Task: estimate the r²SCAN+rVV10 result for a C atom (bonded to H, 2 C and Ru, and to Ru of the surface; one of 2 alike) of intact adsorbed (benzene)(1,3-cyclohexadiene)ruthenium on adsorbate-free Ru (0001) facet (adsorbed at a surface density of 0.99 × 10¹⁴ per cm²) (remark: partly dissociated, with a bond stretched by over 18%; at best metastable, as a reacted form is lower).
Answer: bond length C-H 1.09 Å, shortest bond length C-C 1.45 Å, longest bond length C-C 1.46 Å, bond length C-Ru 2.53 Å, bond length C-Ru (to the surface) 2.34 Å and height above the adsorbate-free surface's top heavy atom 2.4 Å

Task: estimate the r²SCAN+rVV10 result for a C atom (in C5HF6O2; bonded to H and 2 C) of reacted hexafluoroacetylacetone (enol) (split into C5HF6O2 (on Al) and H (on O)) on bare (0001) surface of α-Al2O3 (adsorbed at a surface density of 0.73 × 10¹⁴ per cm²) (remark: other products may be lower).
Answer: bond length C-H 1.08 Å, shortest bond length C-C 1.39 Å, longest bond length C-C 1.40 Å and height above the adsorbate-free surface's top heavy atom 3.2 Å

Q: What does r²SCAN+rVV10 give for a C atom (in a molecule with no bond to the surface; bonded to 2 H, O and C) of intact adsorbed EtOH on α-cristobalite SiO2(101) surface with 2.4 OSi(CH3)3 and 2.4 OH groups per nm² (adsorbed at a surface density of 0.61 × 10¹⁴ per cm²) (remark: one of several forms of this termination)?
A: The bond length C-H is 1.10 Å, the bond length C-O is 1.44 Å, the bond length C-C is 1.51 Å and the height above the adsorbate-free surface's top heavy atom is -1.2 Å.

Q: What does r²SCAN+rVV10 give for a C atom (bonded to H, 2 C and Ru; one of 4 alike) of intact adsorbed tricarbonyl(1,3-cyclohexadiene)ruthenium on clean RuAl(110) surface (adsorbed at a surface density of 1.00 × 10¹⁴ per cm²)?
A: The bond length C-H is 1.09 Å, the shortest bond length C-C is 1.41 Å, the longest bond length C-C is 1.50 Å, the bond length C-Ru is 2.35 Å and the height above the adsorbate-free surface's top heavy atom is 3.5 Å.